First-principles data

Formula  Space group  System  Theory  Computed energy gap [eV]  experiment
CoPt2Cu  Pmmm  (110) surface, 4.3 Å film  GGA-PBEsol  0.0  -
lanthanum gold silicide (LaAu2Si2)  I4/mmm  -  GGA-PBE  0.0  -
potassium aluminum fluoride (KAlF4)  -  slab cut parallel to the (100) plane, thickness: approx. 7 Å, indexing: ordered cell, substitution: Cl for outermost F  PBE+D4  5.1  -
ordered BaHf0.5Zr0.5O3  P4/mmm  -  mBJ  4.3  -
(11-20) ordered Mg0.75Zn0.25O surface  R-3m  film 7.5 angstroms in thickness  LDA  1.2  -
InGa2Al3As4P2  P1  -  PW91  1.2  -
bismuth niobium oxide (BiNbO4)  Pmn21  -  PBEsol0  3.8  BiNbO4 (phase not stated): band gap 2.6 eV
ordered Hf0.5Ti0.5O2  P2/c  -  r2SCANh  4.2  Hf0.5Ti0.5O2 (orthorhombic, Pbcn): optical gap 3.42 eV (film, annealed, indirect allowed transition, XPS Hf:Ti 0.38:0.62, optical absorption)
zirconium beryllium silicide (ZrBeSi)  P63/mmc  (11-20) face, film 7.4 angstroms in thickness  LDA  0.0  -
Hf-W compound HfW  Pm-3m  (110) face, film 11.6 angstroms in thickness  GGA-PBE  0.0  -
ZrGeSi  Fdd2  (010) surface, 6.8 Å film  optB88-vdW  0.0  -
lead chloride (PbCl2)  Fm-3m  (110) face, film 7.3 angstroms in thickness  HSE  4.1  bulk PbCl2 (orthorhombic, Pnma): band gap 4.88 eV (298 K)
Bi2Sb4Se2Te7  Cm  two-dimensional structure, layer count 1  PBE+D3  0.6  -
(11-20) ordered Sc0.75In0.25N surface  R-3m  film 8.0 angstroms in thickness  PBE0  2.1  -
lanthanum tantalum oxide (LaTaO4)  Cmc21  -  GGA-PBE  3.4  -
SnSi2Ge3  I-4m2  (100) surface, 6.1 Å film, hydrogen-capped  GLLB-SC  1.7  -